* HfCr2Al5 (C2/m), hafnium-site titanium, site fraction 1/4: MS-B86bl (remark: doubtful: it includes the strain energy of another functional's geometry) ΔE_sub -2.47 eV
* Zr7C2N5 (P-1), neutral nitrogen-on-carbon antisite defect, 28 atoms per supercell, pure elements as reference: r2SCAN+SOC (remark: doubtful: it includes the strain energy of another functional's geometry) ΔE_f -1.58 eV
* ilmenite-type ZnSiO3 (R-3): HSE12s calculated maximum bandgap in the neighbourhood of the Fermi energy 6.394 eV, calculated energy separation between the highest filled and lowest empty states 6.394 eV
* Ca2RhIn3 (R-3m), calcium-site strontium, site fraction 1/8: r2SCAN meta-GGA DOS near E_F (about ±0.4 eV) 0.493 states/eV per atom
* Sc6P2Te3S (P-1), Se substituting for P, 1 in 6: r2SCAN+SOC DOS near E_F (about ±0.4 eV) 0.461 states/eV per atom
* InAl3As4(11-20) surface (P3m1), 10.2 Å thick layer: N12-SX ionization potential (IP) 5.50 eV
* Al4NP3 (R3m): BEEF-vdW harmonic mean of the directional hole effective masses 0.398 mₑ
* Ba3InO (Pm-3m): DFT (PBEsol) bulk modulus B 36 GPa
* Pd3Zn2O8 (C2/m), neutral zinc-on-palladium antisite defect (site 1 of 2), 26 atoms per supercell, pure elements as reference: DFT (PBEsol) ΔE_f -0.22 eV
* Y2Nb2C3 (C2/m), (001) surface, 10.9 Å film: v2-sregTM workfunction 3.76 eV
* Co7Ni2 (P-31m): r2SCAN meta-GGA ΔE_f -0.01 eV/atom
* SrHN(001) surface (Cmcm), 8.1 Å thick layer: HISS calculated bandgap energy 2.48 eV
* Ca2AgAu3Ge2S4Se4 (P2): HSE06 hybrid DFT calculated bandgap energy 2.06 eV
* TiPt2Se3Te3 (P3m1), neutral Ti-on-Te antisite (site 3 of 3), 36-atom cell: rVV10 DOS near E_F (about ±0.4 eV) 0.570 states/eV per atom, spin polarisation in the vicinity of the Fermi level 19.57 %, total magnetic moment per cell 1.085 μB, largest local spin magnetic moment μ_spin 0.310 μB
* Nb4W3Mo4, (110) slab, around 9 Å in thickness, indices relative to the ordered structure's axes: MS0 workfunction 4.21 eV
* TlPS3 (Immm): GW (G₀W₀@r2SCAN) calculated maximum bandgap in the neighbourhood of the Fermi energy 3.314 eV, calculated energy separation between the highest filled and lowest empty states 3.314 eV
* YZr11 (P6/mmm), neutral vacancy on the zirconium sublattice (next to 12 Zr), cell size N_atoms = 36: DFT-LDA DOS near E_F (about ±0.4 eV) 1.331 states/eV per atom
* MgZr3Rh4 (R-3m): HSE03 DOS near E_F (about ±0.2 eV) 0.675 states/eV per atom
* In3S4 (I4_1/amd), indium-site nickel (6-fold site), site fraction 1/12: MACE-MPA-0 (machine-learned potential) (remark: doubtful) ΔE_sub -0.07 eV
* YNbSi(100) surface (I4/mmm), 7.9 Å thick layer: HSE06 hybrid DFT (remark: doubtful: it includes the strain energy of another functional's geometry) E_surf 1.91 J/m^2
* Hf3Zr2Se10, zirconium-site tin in a sheet, site fraction 1/4: DFT (PBEsol) ionization potential (IP) 5.58 eV
* Cu2CdGeS3Te(010) surface (Cm), 4.0 Å thick layer: HISS+SOC EA 3.78 eV
* CoAgCu (C2/m), (001) surface, 13.5 Å film: HSEsol (remark: doubtful: it includes the strain energy of another functional's geometry) E_surf 0.98 J/m^2
* Y2ScTe2 (P4/mbm): HSE06 hybrid DFT DOS near E_F (about ±0.4 eV) 0.691 states/eV per atom
* Cs2PbCl2Br2 (I4/mmm), (100) surface, 8.4 Å film: DFT-LDA ionization potential (IP) 5.40 eV
* CoAuAgSn2(11-20) surface (P3m1), 6.5 Å thick layer: HSE06 hybrid DFT magnetic moment 0.37 Bohr magnetons per atom
* LaPdAuSn2 (P4/nmm), neutral vacancy on the gold sublattice, cell size N_atoms = 30: HSEsol DOS near E_F (about ±0.4 eV) 0.373 states/eV per atom
* PdNiGe (P4/nmm), neutral germanium-on-nickel antisite defect, 24 atoms per supercell, pure elements as reference: DFT (PBEsol) ΔE_f 2.82 eV
* NaSr2TlCl6 (R3), strontium-site scandium (site 2 of 2), site fraction 1/8: DFT (PBEsol) total magnetic moment per cell 1 μB, largest local spin magnetic moment μ_spin 0.621 μB
* TiTaAl2C4 (C2/m): r2SCAN meta-GGA ΔE_f -0.27 eV/atom
* CsRbBi2S4(100) surface (C2), 15.7 Å thick layer: r2SCAN meta-GGA calculated bandgap energy 2.08 eV
* Y2C3N6 (C2/m), carbon-site germanium (site 1 of 2), site fraction 1/9: HSE12 calculated maximum bandgap in the neighbourhood of the Fermi energy 4.146 eV, calculated energy separation between the highest filled and lowest empty states 4.146 eV